Simulation summary

trigonal lutetium oxyselenide (P-3m1, No. 164) / DD-RSH-CAM with spin-orbit coupling / theoretical excess of the least direct gap over the band gap by DD-RSH-CAM 0.09 eV
tetragonal RbAlTe2 (I4/mcm, No. 140) / DD-RSH-CAM with spin-orbit coupling / theoretical excess of the least direct gap over the band gap by DD-RSH-CAM 0.40 eV
monoclinic Zn4Sn3O10 (C2/m, No. 12) / DD-RSH-CAM with spin-orbit coupling / theoretical excess of the least direct gap over the band gap by DD-RSH-CAM 0.00 eV
tetragonal Be2NiO3 (P42/mmc, No. 131) / DD-RSH-CAM / theoretical excess of the least direct gap over the band gap by DD-RSH-CAM 0.00 eV
orthorhombic CuBe2BS4 (Pnma, No. 62) / DD-RSH-CAM with spin-orbit coupling / theoretical excess of the least direct gap over the band gap by DD-RSH-CAM 0.19 eV
kesterite-type copper zinc silicon selenide / DD-RSH-CAM with spin-orbit coupling / theoretical excess of the least direct gap over the band gap by DD-RSH-CAM 0.00 eV
orthorhombic ordered Sc0.25Al0.75N (Amm2, No. 38) / DD-RSH-CAM / theoretical excess of the least direct gap over the band gap by DD-RSH-CAM 0.21 eV
alpha-diboron trioxide / DD-RSH-CAM / theoretical excess of the least direct gap over the band gap by DD-RSH-CAM 0.27 eV
monoclinic Cs2ZnTiO4 (P21, No. 4) / DD-RSH-CAM with spin-orbit coupling / theoretical excess of the least direct gap over the band gap by DD-RSH-CAM 0.06 eV
rhombohedral BaZnSnWO6 (R3m, No. 160) / DD-RSH-CAM with spin-orbit coupling / theoretical excess of the least direct gap over the band gap by DD-RSH-CAM 0.27 eV
rhombohedral AlTi3Si3O12N (R3, No. 146) / DD-RSH-CAM / theoretical excess of the least direct gap over the band gap by DD-RSH-CAM 0.00 eV
cubic SnV2O7 (Pa-3, No. 205) / DD-RSH-CAM with spin-orbit coupling / theoretical excess of the least direct gap over the band gap by DD-RSH-CAM 0.00 eV
Hf3TeS5 (P31m) / DD-RSH-CAM with spin-orbit coupling / theoretical excess of the least direct gap over the band gap by DD-RSH-CAM 0.58 eV
monoclinic BeTi4O9 (C2/c, No. 15) / DD-RSH-CAM / theoretical excess of the least direct gap over the band gap by DD-RSH-CAM 0.11 eV
monoclinic PbMgSi2O6 (C2/c, No. 15) / DD-RSH-CAM with spin-orbit coupling / theoretical excess of the least direct gap over the band gap by DD-RSH-CAM 0.00 eV
Cu3GaAl2O6 (P-3m1) / DD-RSH-CAM with spin-orbit coupling / theoretical excess of the least direct gap over the band gap by DD-RSH-CAM 1.34 eV
rhombohedral Ti3NbB3O13 (R3, No. 146) / DD-RSH-CAM with spin-orbit coupling / theoretical excess of the least direct gap over the band gap by DD-RSH-CAM 0.06 eV
cubic KNa2As (Fm-3m, No. 225) / DD-RSH-CAM with spin-orbit coupling / theoretical excess of the least direct gap over the band gap by DD-RSH-CAM 0.00 eV
double perovskite Sr2MgTeO6 (I4/m, No. 87) / DD-RSH-CAM with spin-orbit coupling / theoretical excess of the least direct gap over the band gap by DD-RSH-CAM 0.00 eV
orthorhombic MgZnGe2As4 (P2221, No. 17) / DD-RSH-CAM with spin-orbit coupling / theoretical excess of the least direct gap over the band gap by DD-RSH-CAM 0.00 eV
tetragonal AlBN2 (I-42d, No. 122) / DD-RSH-CAM / theoretical excess of the least direct gap over the band gap by DD-RSH-CAM 0.00 eV
triclinic Cs4Te3SeS2 (P1, No. 1) / DD-RSH-CAM with spin-orbit coupling / theoretical excess of the least direct gap over the band gap by DD-RSH-CAM 0.04 eV
tetragonal perovskite TiSnO3 (P4mm) / DD-RSH-CAM with spin-orbit coupling / theoretical excess of the least direct gap over the band gap by DD-RSH-CAM 0.87 eV
AlRhO3 (R3m) / DD-RSH-CAM with spin-orbit coupling / theoretical excess of the least direct gap over the band gap by DD-RSH-CAM 0.05 eV
HfNbO3N (P21) / DD-RSH-CAM with spin-orbit coupling / theoretical excess of the least direct gap over the band gap by DD-RSH-CAM 0.15 eV
layered α-lithium aluminium oxide / DD-RSH-CAM / theoretical excess of the least direct gap over the band gap by DD-RSH-CAM 0.08 eV
TiTeSe2O8 (Ibca) / DD-RSH-CAM with spin-orbit coupling / theoretical excess of the least direct gap over the band gap by DD-RSH-CAM 0.00 eV
rhombohedral CaGa2Si2As2 (R-3m, No. 166) / DD-RSH-CAM with spin-orbit coupling / theoretical excess of the least direct gap over the band gap by DD-RSH-CAM 0.50 eV
TlGaO2 (Ima2) / DD-RSH-CAM with spin-orbit coupling / theoretical excess of the least direct gap over the band gap by DD-RSH-CAM 0.23 eV
orthorhombic MgBe3O4 (Pmn21, No. 31) / DD-RSH-CAM / theoretical excess of the least direct gap over the band gap by DD-RSH-CAM 0.00 eV
NbBO4 (I41/amd) / DD-RSH-CAM with spin-orbit coupling / theoretical excess of the least direct gap over the band gap by DD-RSH-CAM 0.03 eV
tetragonal LiAl2PS2 (I-4m2, No. 119) / DD-RSH-CAM / theoretical excess of the least direct gap over the band gap by DD-RSH-CAM 0.12 eV